First-principles data

## BP (F-43m) with a substitutional sulfur concentration of 2.7×10²¹ cm⁻³ (6.25% of the phosphorus sublattice), non-SOC calculation, ordered array of neutral impurities, host at its undoped r2SCAN lattice constants
HSE06 on r2SCAN geometries results
remark: this method missed its lab check
optical mass for the same number of electrons added to the frozen bands of the undoped host: 0.433 m0
unscreened free-carrier plasma energy from rigid filling of the undoped host's conduction bands to the same electron concentration: 2.92 eV

## cubic Y₂O₃, complex formed by a substitutional aluminum impurity at the yttrium site and hydrogen at an interstitial site, charge +2, spin 1/2, on the Y site with 6 O at a mean 2.28 Å, about C1 symmetry, nucleus: H with 1 O at 0.98 Å and 2 Y at 2.74 Å, part of the defect, 3.6 Å from the atom with the most spin
HSE results
A_iso(¹H): -0.33 MHz
¹H anisotropic hyperfine constant b (A∥ = a + 2b): 1.54 MHz
integrated spin magnetization in the atom's Voronoi volume: 0.000 electrons

## interstitial H in amorphous Sn-Zn oxide (Sn:Zn = 1:1), 155-atom sample no. 2
r²SCAN results
remark: a learned potential made the glass; not checked against measurements
mean energy over all O sites relative to the most stable form found, charge +1: 0.87 eV
spread (standard deviation) of the site energies over all O sites, charge state +1: 0.44 eV

## 4H-SiC (space group P6₃mc, no. 186), complex formed by a substitutional nitrogen impurity at the carbon site and a substitutional oxygen impurity at the carbon site, 4H polytype, charge -1, C1 symmetry, atom: the defect's O, with 2 Si as neighbours
r²SCAN results
highest single-atom vibrational wavenumber with all other atoms frozen: 887 cm⁻¹
middle principal Einstein frequency of the atom with the rest of the lattice held fixed: 465 cm⁻¹
lowest principal Einstein frequency of the atom with the rest of the lattice held fixed: 298 cm⁻¹

## one O atom on free-standing graphene with a single C vacancy whose 3 rim atoms are replaced by N
HSE06-D3(BJ) on r2SCAN+rVV10 geometries results
remark: barely checked against measurements
E(host) + E(free atom) − E(host + atom) at the lowest-energy site: 2.68 eV
E(adsorbed) − E(sheet) − ½E(O₂), deepest site: 0.00 eV
relative stability vs an adatom on the pristine sheet at the deepest site (negative = more stable): -1.08 eV

## glassy In₂O₃, O atom (neighbours In at 2.07 Å (which has 5 O), In at 2.14 Å (5 O), In at 2.16 Å (6 O)), melt-quench model no. 7, without defects, 1 eV smearing, energy calibration from the experimental ZnO peak position
LAK with a full core hole on r2SCAN geometries results
remark: such values missed their lab check; a learned potential made the glass
O K-edge onset energy (σ = 0.25 Mb): 531.27 eV
center of gravity of the O K-edge absorption from 528 to 548 eV: 538.09 eV
photon energy of the 1st of 2 absorption maxima at the oxygen K edge: 533.1 eV
O K-edge XAS peak position (peak 2 of 2): 543.1 eV

## a-InGaZnO₄ (cooling rate 3 K/ps), Ga atom (bonded to 5 O; 2.13 Å from the defect) at an O vacancy (charge +2; the missing O was bonded to 3 Ga; nearest metals Ga at 1.6 Å, Ga at 2.1 Å, Ga at 2.7 Å, Ga at 2.7 Å and In at 3.2 Å)
r²SCAN results
remark: not checked against measurements; a learned potential made the glass; includes a lasting rearrangement of the glass; without the cell's charged background, about 0.2 eV higher per unit of positive charge; with the core hole its sign may differ
Ga 1s binding energy shift without final-state effects, relative to the Ga average in the defect-free film: 0.08 eV
ΔEB(Ga 1s, initial state) with respect to the same site in the defect-free cell: -0.01 eV

## c-Si, complex formed by selenium at a substitutional site and zinc at a substitutional site, charge +1, spin 1/2, about Cs symmetry, nucleus: Si with 3 Si at 2.32 to 2.35 Å and 1 Zn at 2.40 Å, with the most spin, mean of 2 alike
HSE results
remark: probably depends on the cell's size; the isotropic part lacks core polarization
²⁹Si a_iso: -51.2 MHz
²⁹Si dipolar hyperfine coupling T (A∥ = a_iso + 2T): -21.3 MHz

## a single Ru adatom at a B step (with a triangular microfacet), with Ni in every third site of its edge, of Ru(0001)
transition-state theory on r2SCAN+rVV10 with PBEsol's prefactor results
remark: this method missed its lab check on barriers; the program warned about an electronic state; functionals disagree on its spin; the slab's magnetism may be an artefact; the added element's arrangement is assumed; the prefactor is assumed, and may be tenfold off
exchange-mediated step-descent rate per path, 25 °C: 4.8e+07 s⁻¹
exchange-mediated step-descent rate per path, 100 °C: 4.5e+08 s⁻¹
exchange-mediated step-descent rate per path, 250 °C: 5.8e+09 s⁻¹
exchange-mediated step-descent rate per path, 400 °C: 2.4e+10 s⁻¹

## amorphous In-Zn oxide (In:Zn = 1:3), O atom (neighbours Zn at 1.95 Å (which has 4 O), Zn at 2.14 Å (5 O), In at 2.24 Å (5 O), In at 2.27 Å (6 O)), defect-free, quenched sample 6, 1 eV broadening, energy scale calibrated to ZnO's measured peak
r2SCAN with a full core hole results
remark: not checked against measurements; a learned potential made the glass
maximum cross-section σ_max of the 1st of 4 O K-edge absorption peaks: 0.91 Mb
O K-edge absorption cross section at the 2nd of 4 peaks: 0.93 Mb
σ_abs at the 3rd of 4 O K-edge peaks: 0.87 Mb
O K-edge XAS peak cross-section (peak 4 of 4): 0.45 Mb

## Al₀.₂₅Ga₀.₇₅N coherently grown on (0001)-oriented GaN, Ga atom (bonded to 3 N at 1.86 to 1.87 Å; 2.4 Å from the defect's centre; 3.4 Å into the Al0.25Ga0.75N from the interface at the N face (000-1) of GaN) at an N vacancy (charge +3; 4.1 Å into the Al0.25Ga0.75N from the interface at the N face (000-1) of GaN) in a stack
HSE06 ΔSCF results
remark: atoms' shifts narrowly missed their lab check; one small model of the interface; the alloy is an ordered stand-in
Ga 2p BE shift vs. the same atom without the defect: 1.96 eV

## the third intermediate in the aqueous cleavage of the Si-N bond of Si(NHSiH3)(NH2)2-NHSiH3 (a cluster model of silicon nitride) by HF2⁻ with NH4⁺, 3 further explicit waters, etchant at 1 mol/L, its parts already together, associative path; at this point: adduct
B3LYP-D4/C-PCM results
Si(central)–N(leaving) bond length: 1.821 Å